formula & symmetry & method & maximum local magnetic moment [μ_B] & magnetization [T] & absolute DOS spin polarization at E$_{F}$ [%] & lowest energy among non-FM spin configurations, referenced to FM [meV per magnetic atom] \\
\hline
Fe2Ni3S2 & R-3m & PBEsol & 3.15 & 0.97 & 71 & 24 \\